* ordered NbBr2.5Cl1.5 (Cm, No. 8): vdW-DF-cx NbCl4–NbBr4 mixing energy (C2/m endmembers as reference) 13.01 meV atom⁻¹
* Nb2Br7Cl (Cm): vdW-DF-cx NbCl4–NbBr4 mixing energy (C2/m endmembers as reference) 6.624 meV atom⁻¹